According to DFT-PBEsol, ZrO2, polar orthorhombic phase (Pca21) (clamped to the polar phase's (011) plane at -1% biaxial strain, in its own lowest orientation) (remark: not checked against measurements) has a pseudocubic lattice parameter, shortest axis of 5.052 angstrom, a second-longest pseudocubic lattice parameter of 5.065 angstrom and a longest cell edge in the pseudocubic setting of 5.204 angstrom.